Computed values

Q: What does PBEsol ΔSCF on r2SCAN+rVV10 geometries give for a Cl atom (in Cl5H5HfN3Si2; bonded to Si; Cl-Si 2.35 Å) of the adsorbed product of the step Hf-N-H* + Si2Cl6 → Hf-N-Si(SiCl3)Cl2* + HCl (earlier: HfCl4 binds at N-H and loses Cl as HCl, then NH3 replaces the grafted group's Cl with NH2, releasing HCl (three times); SiCl3 = trichlorosilyl) on (0001) surface of β-Si3N4 with NH2 and NH coverages of 6.0 and 6.0 nm⁻² (adsorbed at an areal density of 0.67/nm²) (remark: not checked against measurements; the product may have lower forms)?
A: The chemical shift ΔEb of the chlorine 2p3/2 binding energy relative to chlorine bonded to silicon in Si2Cl6 vapour is -5.08 eV.